Simulation summary

Compound, Case, Functional, Remark, Result
clean Ru(0001) surface, "reaction Ru(EtCp)2 → C14H17Ru* + H* (by C-H scission; Ru(EtCp)2 = bis(ethylcyclopentadienyl)ruthenium) at a full inhibitor layer of butylamine (bound by BuNH2 → C4H10N* + ½ H2; 2.5 per nm²), less one molecule per cell,, 1.57 nm² cell", r2SCAN+rVV10, "an unconfirmed saddle; the inhibitors move aside, over an unknown barrier", reacting C-H distance at the transition state 1.43 Å; reacting H-Ru distance at the transition state 1.70 Å; reacting C-Ru distance at the transition state 2.10 Å
clean W(110) surface, "reaction AlMe3 → C3H8Al* + H* (by C-H scission; AlMe3 = trimethylaluminium) at a full inhibitor layer of acetic acid (bound by AcOH → C2H3O2* + ½ H2; 7.4 per nm²), less one molecule per cell,, 1.48 nm² cell", r2SCAN+rVV10, "the inhibitors move aside, over an unknown barrier", reacting C-H distance at the transition state 1.65 Å; reacting H-W distance at the transition state 1.84 Å; reacting C-W distance at the transition state 2.29 Å